formula; symmetry; case; functional; remark; result
RuBi2O6; C2/m; -; BEEF-vdW; -; average DOS within approximately ±0.4 eV of the Fermi level 0.326 states/eV per atom
monoclinic Ag5 Al7; #6; Au replacing Ag (Au_Ag) (site 4 of 5), 1 in 10; HSEsol; -; average DOS within approximately ±0.4 eV of the Fermi level 0.271 states/eV per atom
monoclinic Ag1 Cu4 Zn8; #12; In replacing Zn (In_Zn) (12-fold site), 1 in 16; BEEF-vdW; -; average DOS within approximately ±0.4 eV of the Fermi level 0.188 states/eV per atom
monoclinic C3 N5 Zr8; #8; neutral missing N atom (v_N) (site 4 of 5), 48-atom cell; LDA; doubtful; average DOS within approximately ±0.4 eV of the Fermi level 0.264 states/eV per atom
trigonal ordered Hf0.75Zr0.25S1.75Te0.25; #156; Ta replacing Zr (Ta_Zr), 1 in 4; r²SCAN+D3(BJ)-ATM; -; average DOS within approximately ±0.4 eV of the Fermi level 0.214 states/eV per atom
orthorhombic Hf2 O8 Ti1 V1; #44; -; TPSS; -; "average DOS within approximately ±0.4 eV of the Fermi level 0.212 states/eV per atom; electron spin polarization in an energy window around EF 92.30 %; maximum local spin moment 0.937 μ_B"
monoclinic Ba3 Ga2 Zn4; #12; Ge replacing Ga (Ge_Ga), 16.7% Ge; r²SCAN+D3(BJ)+SOC; -; average DOS within approximately ±0.4 eV of the Fermi level 0.779 states/eV per atom
tetragonal Al4 Pd1 Si1; #141; neutral missing Si atom (v_Si), 48-atom cell; HSE06; -; average DOS within approximately ±0.4 eV of the Fermi level 0.233 states/eV per atom
Ba3Sc2TaO9; P-3m1; neutral Ba vacancy (site 2 of 2), 30-atom cell; HSE06; -; average DOS within approximately ±0.4 eV of the Fermi level 0.525 states/eV per atom
tetragonal Ag4 La1 Mg5; #123; neutral native Ag interstitial (Ag_i), 40-atom cell; PBEsol; -; average DOS within approximately ±0.4 eV of the Fermi level 0.405 states/eV per atom
trigonal Ge1 Pd2; #157; In replacing Pd (In_Pd) (11-fold site), 1 in 18; r²SCAN+SOC; -; average DOS within approximately ±0.4 eV of the Fermi level 0.210 states/eV per atom
SrCa2Pt9; C2/m; Mg substituting for Ca, 1 in 6; r²SCAN; -; average DOS within approximately ±0.4 eV of the Fermi level 0.542 states/eV per atom
tetragonal Cr1 Pd6 Pt1; #123; neutral missing Pd atom (v_Pd) (site 1 of 2), 32-atom cell; PBEsol; -; "average DOS within approximately ±0.4 eV of the Fermi level 1.341 states/eV per atom; electron spin polarization in an energy window around EF 29.33 %; maximum local spin moment 2.865 μ_B"
trigonal N4 Nb2 Ta1 V1; #156; neutral missing Nb atom (Va_Nb) (site 2 of 2), 32-atom cell; LDA; -; average DOS within approximately ±0.4 eV of the Fermi level 0.283 states/eV per atom
tetragonal Fe1 Ni5 Pd2; #139; neutral missing Fe atom (v_Fe), 32-atom cell; optPBE-vdW; -; "average DOS within approximately ±0.4 eV of the Fermi level 1.233 states/eV per atom; electron spin polarization in an energy window around EF -46.93 %; total magnetization of the cell 22.5 μ_B; maximum local spin moment 2.828 μ_B"
Mg5MnPt6; Immm; neutral Pt vacancy (next to 7 Mg, 1 Mn and 4 Pt), 24-atom cell; rMS-RPBEl; -; "average DOS within approximately ±0.4 eV of the Fermi level 0.275 states/eV per atom; electron spin polarization in an energy window around EF -7.74 %; total magnetization of the cell 9.002 μ_B; maximum local spin moment 4.064 μ_B"